Calculated properties

CrRu3 in Pmm2 was studied in r2SCAN, where its DOS near E_F (about ±0.2 eV) equals 0.961 states/eV per atom and its ⟨v_F⟩ equals 3.970 10⁵ m/s.
Sc2SbTe in #59 was studied in optB88-vdW, where its DOS near E_F (about ±0.2 eV) equals 0.515 states/eV per atom.
Ca2Ir3Pb in R-3m was studied in HSEsol, where its DOS near E_F (about ±0.2 eV) equals 0.505 states/eV per atom.
NiAs-type NbS was studied in r2SCAN, where its DOS near E_F (about ±0.2 eV) equals 0.659 states/eV per atom and its ⟨v_F⟩ equals 5.353 10⁵ m/s.
Within r2SCAN, the Sr-Cd-Ga compound SrCd3Ga2 in #191 (on the lattice of SrAg3Ga2) is found to have a DOS near E_F (about ±0.2 eV) of 0.272 states/eV per atom.
the Ti-Nb-Sn compound Ti2NbSn in #63 was studied in r2SCAN, where its DOS near E_F (about ±0.2 eV) equals 0.851 states/eV per atom.
Within LDA, the Fe-Pt-Zn compound FePt2Zn in #123 (+2.4% biaxial strain in the (001) plane) is found to have a DOS near E_F (about ±0.2 eV) of 0.463 states/eV per atom, a ⟨v_F⟩ of 5.330 10⁵ m/s, a spin polarization near the Fermi level of -42.27 %, a maximum local spin moment of 2.823 μB, an orbital moment of the most magnetic element of 0.080 μB and a strain energy of 11.46 meV/atom.
Within mBEEF, TeO2Br2 in P4/mmm is found to have a DOS near E_F (about ±0.2 eV) of 0.591 states/eV per atom.
the La-Pd-Au compound La2Pd3Au4 in #69 was studied in r2SCAN, where its DOS near E_F (about ±0.2 eV) equals 0.388 states/eV per atom.
bcc Nb (-3% uniaxial strain along [001]) was studied in HSE06, where its DOS near E_F (about ±0.2 eV) equals 1.274 states/eV per atom and its ⟨v_F⟩ equals 6.487 10⁵ m/s.
Within AM05, lanthanum zinc silicide (LaZnSi2) in #11 (-0.75% uniaxial strain along [100]) is found to have a DOS near E_F (about ±0.2 eV) of 0.363 states/eV per atom.
Within LAK, RuS2 in P42/mnm is found to have a DOS near E_F (about ±0.2 eV) of 0.383 states/eV per atom.
PdNi3Ca2Ge2P2 in #5 was studied in r2SCAN, where its DOS near E_F (about ±0.2 eV) equals 0.521 states/eV per atom.
Within r2SCAN, the Ti-Ru compound Ti5Ru3 in #229 is found to have a DOS near E_F (about ±0.2 eV) of 0.548 states/eV per atom, a spin polarization near the Fermi level of 16.42 %, an isotropic shear modulus μ (Hill approximation) of 88.12 GPa, a Young's modulus E in the Hill approximation of 229.0 GPa, an elastic stiffness c11 of 338.0 GPa and an elastic stiffness c12 of 116.7 GPa.
platinum boride (PtB) in #63 was studied in r2SCAN, where its DOS near E_F (about ±0.2 eV) equals 0.335 states/eV per atom and its ⟨v_F⟩ equals 5.911 10⁵ m/s.
Within PBEsol, Cr4Fe2PtNi3 in P4mm (remark: doubtful) is found to have a DOS near E_F (about ±0.2 eV) of 1.262 states/eV per atom, a spin polarization near the Fermi level of 36.31 % and a maximum local spin moment of 1.390 μB.
Al2W5CN2 in #166 was studied in r2SCAN, where its DOS near E_F (about ±0.2 eV) equals 0.602 states/eV per atom.
Within PBEsol, Ti3NbCoAl5 in P4mm (-1% uniaxial strain along [001]) is found to have a DOS near E_F (about ±0.2 eV) of 0.738 states/eV per atom, a strain energy of 0.793 meV/atom and a uniaxial stress (tension positive) of -1.538 GPa.
Within r2SCAN, HfCoGa2 in Cmcm is found to have a DOS near E_F (about ±0.2 eV) of 0.417 states/eV per atom, an isotropic shear modulus μ (Hill approximation) of 80.94 GPa, a Young's modulus E in the Hill approximation of 207.2 GPa, a Poisson's ratio ν_H in the Hill approximation of 0.280, a polycrystalline longitudinal sound velocity of 5.019 km/s and a transverse elastic wave velocity in the polycrystal of 2.776 km/s.
calcium silver mercury arsenide (Ca2AgHgAs2) in #187 was studied in r2SCAN-L, where its DOS near E_F (about ±0.2 eV) equals 0.241 states/eV per atom.
the Hf-Mo compound Hf4Mo3 in #12 was studied in r2SCAN-L, where its DOS near E_F (about ±0.2 eV) equals 1.142 states/eV per atom.
Within r2SCAN, 211 MAX phase AlNb2C (+1.2% shear strain between [1-100] and [11-20]) is found to have a DOS near E_F (about ±0.2 eV) of 0.370 states/eV per atom, a strain energy of 0.807 meV/atom and a shear stress τ of 1.400 GPa.
Within MS2, NbW in Cmmm is found to have a DOS near E_F (about ±0.2 eV) of 0.618 states/eV per atom and a ⟨v_F⟩ of 7.549 10⁵ m/s.
HfFeAl5 in P4/mmm (-3.6% biaxial strain in the (110) plane, other dimensions held) was studied in HSE06 (remark: doubtful: the average over energy may be far from the value at the Fermi level itself, and can even change the other way), where its DOS near E_F (about ±0.2 eV) equals 0.269 states/eV per atom.